DFT results

Formula; Space group; System; Theory; Remark; Result
gaseous AlCl2(AsH3)⁻; -; in loosely held pieces, anion of: (arsine)dichloroaluminium; ωB97M-V//ωB97X-D3(BJ); -; multiplicity of the electronic ground state 1
HfO₂ (hafnia); Pca2₁; silicon–hydrogen defect pair (Si_Hf–Hᵢ), charge -1, C1 symmetry, atom: the defect's Si, with 1 H and 3 O as neighbours; r²SCAN; -; "Einstein frequency along the stiffest axis (all other atoms fixed) 682 cm⁻¹; Einstein-oscillator wavenumber ν̃_E for one atom vibrating along its second-stiffest axis in an otherwise rigid lattice 614 cm⁻¹; Einstein wavenumber along the softest principal axis (all other atoms fixed) 573 cm⁻¹"
TiI₄ on the bare RuAl(110) surface; -; coverage 1.00 per nm², intact; r²SCAN+rVV10; "partly dissociated, with a bond stretched by over 18%; at best metastable, as a reacted form is lower in r2SCAN+rVV10"; "shortest bond length between an Ti atom of the adsorbate and an Ru atom of the surface 2.38 Å; shortest bond length between an Ti atom of the adsorbate and an Al atom of the surface 2.63 Å; shortest bond length between an I atom of the adsorbate and an Ru atom of the surface 2.67 Å; largest adsorption-induced change in I-Ti bond length 0.484 Å"
Ru (ruthenium metal); P6₃/mmc; interstitial chlorine, most stable site, Cl taken from Cl2 gas; r²SCAN+rVV10 on rescaled r²SCAN geometries; "not checked against measurements; the small cell strains the interstitial, raising its energy"; "solution energy without ZPE correction 6.73 eV; ZPE-corrected solution energy (ZPE from r2SCAN) 6.80 eV"
single gas-phase pair of neutral Fe and Cu atoms; -; lowest electronic state found; scalar-relativistic r²SCAN; -; "energy difference ΔE between the second-lowest and lowest electronic configurations found at a separation of 0.7 Å 0.62 eV; energy difference ΔE between the second-lowest and lowest electronic configurations found at a separation of 0.8 Å 0.81 eV; energy difference ΔE between the second-lowest and lowest electronic configurations found at a separation of 0.9 Å 0.69 eV; energy difference ΔE between the second-lowest and lowest electronic configurations found at a separation of 1 Å 0.45 eV; energy difference ΔE between the second-lowest and lowest electronic configurations found at a separation of 1.1 Å 0.37 eV; energy difference ΔE between the second-lowest and lowest electronic configurations found at a separation of 1.2 Å 0.12 eV"
CuAl₂ (copper dialuminide); I4/mcm; H atoms randomly occupying interstitial sites, 6.2 per 100 lattice sites; PBEsol; -; "typical dNN(H–H) 4.18 Å; typical interatomic distance from hydrogen to the closest copper atom 3.18 Å; typical interatomic distance from hydrogen to the closest aluminum atom 1.67 Å; typical dNN(Cu–Cu) 2.45 Å; typical interatomic distance from copper to the closest aluminum atom 2.50 Å; typical dNN(Al–Al) 2.72 Å"
breaking of the Si–O bond in the SiO₂ model compound Si(OSiH₃)₂F-OSiH₃ by HF combined with ethanoic acid under aqueous conditions; -; 3 further explicit waters, etchant at 1 mol/L, its parts already together, associative path; r²SCAN-D4/SMD//B3LYP-D4; this method missed its lab check; "reactant-complex free energy at 25 °C, referenced to the free reactants 31.8 kJ/mol; Gibbs free energy change at 25 °C from the separated reactants to transition state 1 (Si-F bond-forming step) 41.6 kJ/mol; relative free energy ΔG of the adduct IM1 at 25 °C (separated reactants taken as zero) 24.3 kJ/mol; relative Gibbs energy of the adduct INT2 (25 °C, separated reactants as zero) 40.5 kJ/mol; ΔGPC relative to isolated reactants (T = 25 °C) 31.9 kJ/mol"
loss of one H atom from adsorbed CH₂C to the surface, forming CHC* and H*, on Si-terminated Mo₃Si(110); -; -; rev-vdW-DF2; this method missed its lab check; Ea from the adsorbed reactant 1.10 eV